Simulation summary

Within DFT-PBE, C15 Au$_{2}$Na (-1.5% uniaxial strain along [110]) is found to have a density of states within about 0.2 eV of the Fermi level of 0.246 states/eV per atom, an energy relative to the unstrained cell of 1.359 meV/atom and a uniaxial stress, positive in tension of -1.368 GPa. CdMg$_{3}$O$_{4}$ (P3m1, no. 156) was studied in PW91, where its volume equals 13.5 Å³/atom. Within DFT (r2SCAN), Be$_{3}$MgO$_{4}$ (I$\bar{4}$2m, no. 121) (-1.5% biaxial strain in the (100) plane, other dimensions held) is found to have an energy relative to the unstrained cell of 4.903 meV/atom and a mean in-plane stress, positive in tension of -6.815 GPa. CuBiCl$_{4}$ (C2/m, no. 12) was studied in PET-OMat-S+D3(BJ) (machine-learned potential), where its volume equals 25.2 Å³/atom.